Computed values

r2SCAN with semicore states predicts that an O atom (bonded to 2 Ga and 1 Zn at 1.81 to 1.97 Å) in InGaZnO4 (amorphous, quench rate = 270 K/ps) (defect-free, quenched sample 4) (remark: such values missed their lab check; a learned potential made the glass) has an oxygen-17 quadrupolar coupling C_Q of 5.62 MHz.